Relaxed structures from a DFT study of the etch step *Ga + *NH + HF(g) + NH3(g) → *Ga-F + *NH-H + NH3(g) (HF splitting its H-F bond over Ga and NH, with NH3 as the proton's relay) on GaN(10-10), with one OH on each top Ga and one H on each top N

They can include metastable forms, forms that only their symmetry keeps from distorting, and reference structures, such as a clean host or a free molecule. Many lattices were held, and may come from another functional. Learned potentials proposed many of the starting structures, and made any amorphous part.

A slab (1 F, 48 Ga, 28 H, 49 N and 12 O atoms), relaxed in r2SCAN+rVV10 with the first 66 atoms held:
138
Lattice="10.8451 0 0 -4.9375 9.0948 0 0 0 27.5" pbc="T T F"
H 3.904 1.335 6
H 6.695 2.85 6.001
H -1.358 4.366 6.001
H 1.434 5.881 6
H 4.227 7.397 6
H -3.826 8.913 6
O 1.875 0.175 6.474
O 4.667 1.692 6.474
O 7.458 3.207 6.474
O -0.595 4.723 6.474
O 2.197 6.238 6.474
O 4.99 7.754 6.474
H 8.355 1.286 7.27
H 0.302 2.801 7.27
H 3.094 4.317 7.27
H 5.886 5.833 7.27
H -2.167 7.349 7.27
H 0.626 8.865 7.27
Ga 1.416 0.73 8.147
Ga 4.208 2.245 8.147
Ga 7 3.761 8.147
Ga -1.053 5.277 8.147
Ga 1.739 6.793 8.147
Ga 4.531 8.308 8.147
N 8.535 0.926 8.213
N 0.482 2.442 8.213
N 3.275 3.957 8.213
N 6.067 5.473 8.213
N -1.986 6.989 8.213
N 0.806 8.505 8.213
Ga 6.812 0.773 9.089
N 3.098 0.956 9.089
Ga -1.241 2.288 9.089
N 5.89 2.471 9.089
Ga 1.551 3.804 9.089
N -2.163 3.987 9.089
Ga 4.343 5.32 9.089
N 0.629 5.503 9.089
Ga -3.71 6.836 9.089
N 3.421 7.019 9.089
Ga -0.918 8.352 9.089
N -4.632 8.535 9.089
Ga 0.002 0.001 10.917
N 7.124 0.199 10.915
Ga 2.794 1.516 10.917
N -0.929 1.715 10.915
Ga 5.586 3.032 10.918
N 1.863 3.231 10.915
Ga -2.467 4.548 10.918
N 4.656 4.747 10.915
Ga 0.325 6.064 10.917
N -3.397 6.262 10.915
Ga 3.117 7.58 10.917
N -0.605 7.778 10.915
Ga 5.424 0.001 11.837
N 1.702 0.199 11.839
Ga 8.216 1.518 11.838
N 4.494 1.715 11.839
Ga 0.163 3.033 11.837
N 7.285 3.231 11.841
Ga 2.955 4.549 11.837
N -0.767 4.746 11.839
Ga 5.747 6.064 11.838
N 2.025 6.262 11.839
Ga -2.306 7.58 11.837
N 4.817 7.778 11.839
Ga 1.401 0.76 13.675
N 8.519 0.957 13.666
Ga 4.187 2.275 13.677
N 0.469 2.473 13.665
Ga 6.981 3.791 13.677
N 3.26 3.989 13.672
Ga -1.07 5.308 13.675
N 6.046 5.502 13.673
Ga 1.72 6.825 13.675
N -1.994 7.024 13.673
Ga 4.512 8.337 13.673
N 0.786 8.536 13.678
Ga 6.82 0.763 14.591
N 3.101 0.953 14.607
Ga -1.234 2.278 14.583
N 5.885 2.477 14.608
Ga 1.557 3.791 14.588
N -2.164 3.99 14.6
Ga 4.349 5.301 14.605
N 0.627 5.51 14.605
Ga -3.701 6.827 14.579
N 3.423 7.017 14.598
Ga -0.907 8.335 14.618
N -4.633 8.539 14.594
Ga -0.007 0.021 16.422
N 7.128 0.209 16.413
Ga 2.787 1.531 16.433
N -0.929 1.718 16.407
Ga 5.575 3.043 16.441
N 1.866 3.227 16.405
Ga -2.471 4.57 16.428
Ga 0.32 6.08 16.439
N -3.392 6.268 16.396
Ga 3.11 7.603 16.421
N 4.647 4.74 16.457
N -0.604 7.781 16.475
N 1.711 0.175 17.303
N 4.507 1.686 17.328
Ga 0.183 2.996 17.35
N 7.302 3.212 17.31
N -0.749 4.713 17.302
Ga 5.772 6.054 17.326
N 2.046 6.243 17.301
N 4.834 7.755 17.294
Ga 8.238 1.496 17.352
Ga 2.94 4.518 17.384
Ga -2.307 7.556 17.392
Ga 0.525 9.075 17.4
H 1.892 6.609 18.247
H 1.503 0.514 18.25
H 4.301 2.029 18.274
H 7.125 3.538 18.266
H -0.868 5.005 18.28
H 4.629 8.069 18.251
O 8.464 0.826 19.036
O 0.389 2.326 19.036
O 2.965 3.766 19.054
O 6.162 5.536 19.066
O -2.37 6.956 19.111
O 0.963 8.491 19.074
H 6.991 6.013 19.325
H 1.193 2.714 19.42
H 1.769 8.942 19.382
H 9.201 1.251 19.498
H -1.533 6.587 19.466
H 3.341 4.408 19.679
H 5.003 5.881 19.727
H 0.77 5.188 20.03
F 4.036 6.105 19.986
H 0.525 6.818 20.061
N 0.066 5.909 20.175
H -0.214 5.832 21.148

A slab (1 F, 48 Ga, 25 H, 48 N and 12 O atoms), relaxed in r2SCAN+rVV10 with the first 66 atoms held:
134
Lattice="10.8451 0 0 -4.9375 9.0948 0 0 0 27.5" pbc="T T F"
H 3.904 1.334 6
H 6.695 2.85 6.001
H -1.358 4.366 6.001
H 1.434 5.881 6.001
H 4.227 7.397 6
H -3.826 8.913 6
O 1.875 0.176 6.474
O 4.667 1.692 6.474
O 7.458 3.207 6.474
O -0.595 4.723 6.474
O 2.197 6.238 6.474
O 4.99 7.754 6.474
H 8.355 1.286 7.27
H 0.302 2.801 7.27
H 3.094 4.317 7.27
H 5.886 5.833 7.27
H -2.167 7.349 7.27
H 0.626 8.865 7.27
Ga 1.416 0.73 8.147
Ga 4.208 2.245 8.147
Ga 7 3.761 8.147
Ga -1.053 5.277 8.147
Ga 1.739 6.793 8.147
Ga 4.531 8.308 8.147
N 8.535 0.926 8.213
N 0.482 2.442 8.213
N 3.274 3.957 8.214
N 6.067 5.473 8.214
N -1.986 6.989 8.214
N 0.806 8.505 8.213
Ga 6.812 0.773 9.089
N 3.098 0.956 9.089
Ga -1.241 2.288 9.089
N 5.89 2.471 9.09
Ga 1.551 3.804 9.089
N -2.163 3.987 9.09
Ga 4.343 5.32 9.089
N 0.629 5.503 9.089
Ga -3.71 6.836 9.089
N 3.421 7.019 9.089
Ga -0.918 8.352 9.089
N -4.632 8.535 9.089
Ga 0.002 0.001 10.917
N 7.124 0.199 10.915
Ga 2.794 1.516 10.917
N -0.929 1.715 10.915
Ga 5.586 3.032 10.918
N 1.864 3.231 10.915
Ga -2.467 4.548 10.918
N 4.656 4.746 10.915
Ga 0.325 6.064 10.917
N -3.397 6.262 10.915
Ga 3.117 7.58 10.917
N -0.605 7.778 10.915
Ga 5.424 0.001 11.837
N 1.702 0.199 11.839
Ga 8.216 1.518 11.838
N 4.494 1.715 11.839
Ga 0.163 3.033 11.837
N 7.285 3.231 11.84
Ga 2.955 4.549 11.837
N -0.767 4.746 11.839
Ga 5.748 6.064 11.838
N 2.025 6.262 11.839
Ga -2.306 7.58 11.837
N 4.817 7.778 11.839
Ga 1.399 0.757 13.677
N 8.523 0.959 13.666
Ga 4.187 2.277 13.677
N 0.47 2.473 13.671
Ga 6.981 3.79 13.675
N 3.254 3.987 13.668
Ga -1.071 5.307 13.675
N 6.051 5.503 13.669
Ga 1.719 6.824 13.675
N -2.001 7.023 13.678
Ga 4.513 8.338 13.673
N 0.789 8.537 13.672
Ga 6.822 0.764 14.586
N 3.098 0.958 14.609
Ga -1.234 2.279 14.588
N 5.887 2.475 14.601
Ga 1.56 3.786 14.599
N -2.164 3.992 14.6
Ga 4.349 5.305 14.586
N 0.629 5.505 14.606
Ga 7.136 6.822 14.595
N 3.42 7.02 14.595
Ga -0.906 8.341 14.601
N -4.635 8.537 14.603
Ga 10.832 0.016 16.433
N 7.134 0.208 16.405
Ga 2.794 1.527 16.444
N -0.927 1.72 16.414
Ga 5.577 3.058 16.432
N 1.866 3.23 16.441
Ga -2.476 4.565 16.43
N 4.641 4.747 16.408
Ga 0.313 6.081 16.432
N 7.439 6.259 16.427
Ga 3.116 7.604 16.42
N -0.593 7.787 16.449
N 1.71 0.162 17.304
N 4.515 1.698 17.314
N 7.304 3.207 17.307
N -0.75 4.718 17.314
N 2.033 6.253 17.312
Ga -2.298 7.563 17.336
N 4.834 7.742 17.311
Ga 8.232 1.498 17.354
Ga 0.175 2.999 17.371
Ga 2.965 4.547 17.359
Ga 5.758 6.021 17.39
Ga 0.523 9.087 17.379
H 7.104 3.579 18.246
H 1.838 6.632 18.247
H 1.563 0.493 18.263
H 4.311 1.986 18.277
H -0.953 5.056 18.261
H 4.628 8.101 18.251
F -2.003 6.813 18.95
O 8.47 0.784 19.024
O 0.301 2.27 19.044
O 6.053 5.304 19.032
O 3.364 3.973 19.059
O 0.983 8.533 19.067
H 5.24 4.861 19.326
H 1.81 8.971 19.342
H 9.19 1.229 19.496
H 1.086 2.529 19.541
H 4.372 0.037 19.839
H 2.891 4.419 19.769
O 3.42 0.272 19.856
H -1.922 8.508 20.043

A slab (1 F, 48 Ga, 25 H, 48 N and 12 O atoms), relaxed in r2SCAN+rVV10 with the first 66 atoms held:
134
Lattice="10.8451 0 0 -4.9375 9.0948 0 0 0 27.5" pbc="T T F"
H 3.904 1.335 6
H 6.695 2.85 6.001
H -1.358 4.366 6.001
H 1.434 5.881 6
H 4.227 7.397 6
H -3.826 8.913 6
O 1.875 0.175 6.474
O 4.667 1.692 6.474
O 7.458 3.207 6.474
O -0.595 4.723 6.474
O 2.197 6.238 6.474
O 4.99 7.754 6.474
H 8.355 1.286 7.27
H 0.302 2.801 7.27
H 3.094 4.317 7.27
H 5.886 5.833 7.27
H -2.167 7.349 7.27
H 0.626 8.865 7.27
Ga 1.416 0.73 8.147
Ga 4.208 2.245 8.147
Ga 7 3.761 8.147
Ga -1.053 5.277 8.147
Ga 1.739 6.793 8.147
Ga 4.531 8.308 8.147
N 8.535 0.926 8.213
N 0.482 2.442 8.213
N 3.275 3.957 8.213
N 6.067 5.473 8.213
N -1.986 6.989 8.213
N 0.806 8.505 8.213
Ga 6.812 0.773 9.089
N 3.098 0.956 9.089
Ga -1.241 2.288 9.089
N 5.89 2.471 9.089
Ga 1.551 3.804 9.089
N -2.163 3.987 9.089
Ga 4.343 5.32 9.089
N 0.629 5.503 9.089
Ga -3.71 6.836 9.089
N 3.421 7.019 9.089
Ga -0.918 8.352 9.089
N -4.632 8.535 9.089
Ga 0.002 0.001 10.917
N 7.124 0.199 10.915
Ga 2.794 1.516 10.917
N -0.929 1.715 10.915
Ga 5.586 3.032 10.918
N 1.863 3.231 10.915
Ga -2.467 4.548 10.918
N 4.656 4.747 10.915
Ga 0.325 6.064 10.917
N -3.397 6.262 10.915
Ga 3.117 7.58 10.917
N -0.605 7.778 10.915
Ga 5.424 0.001 11.837
N 1.702 0.199 11.839
Ga 8.216 1.518 11.838
N 4.494 1.715 11.839
Ga 0.163 3.033 11.837
N 7.285 3.231 11.841
Ga 2.955 4.549 11.837
N -0.767 4.746 11.839
Ga 5.747 6.064 11.838
N 2.025 6.262 11.839
Ga -2.306 7.58 11.837
N 4.817 7.778 11.839
Ga 1.398 0.755 13.675
N 8.524 0.955 13.668
Ga 4.188 2.28 13.671
N 0.466 2.47 13.669
Ga 6.982 3.793 13.674
N 3.26 3.993 13.668
Ga -1.073 5.309 13.673
N 6.057 5.508 13.674
Ga 1.717 6.829 13.673
N -2.008 7.019 13.678
Ga 4.518 8.334 13.675
N 0.778 8.536 13.679
Ga 6.821 0.762 14.58
N 3.1 0.959 14.592
Ga -1.232 2.273 14.593
N 5.89 2.475 14.595
Ga 1.555 3.799 14.581
N -2.16 3.986 14.601
Ga 4.356 5.311 14.598
N 0.622 5.514 14.602
Ga -3.699 6.814 14.622
N 3.418 7.022 14.594
Ga -0.926 8.332 14.616
N -4.629 8.53 14.607
Ga 0 0.007 16.434
N 7.13 0.196 16.406
Ga 2.789 1.555 16.408
N 9.915 1.707 16.428
Ga 5.577 3.078 16.416
N 1.86 3.242 16.4
Ga -2.473 4.558 16.427
N 4.663 4.773 16.421
Ga 0.303 6.092 16.428
Ga 3.118 7.587 16.422
N -3.388 6.248 16.461
N -0.65 7.78 16.47
Ga 5.436 0.004 17.306
N 1.73 0.223 17.299
N 4.514 1.708 17.289
N 7.304 3.198 17.301
Ga 2.977 4.518 17.35
N -0.746 4.71 17.304
N 2.035 6.236 17.299
N 4.827 7.749 17.316
Ga 8.225 1.487 17.355
Ga 0.19 2.996 17.352
Ga 5.783 6.05 17.474
Ga -2.378 7.567 17.489
H 1.484 0.576 18.232
H 4.305 2.048 18.235
H 7.071 3.533 18.243
H -0.891 5.012 18.27
H 1.867 6.566 18.253
H 4.636 8.119 18.254
O 3.109 3.804 19.029
O 5.687 5.047 19.029
F -3.668 7.237 18.955
O 0.824 8.515 19.038
O 8.372 0.795 19.051
O 0.414 2.363 19.052
O -1.232 7.128 19.153
H -0.391 7.685 19.336
H 3.911 4.183 19.428
H 9.084 1.219 19.548
H 1.194 2.778 19.451
H 1.595 8.938 19.45
H 6.15 5.554 19.706
H -1.883 7.217 19.863
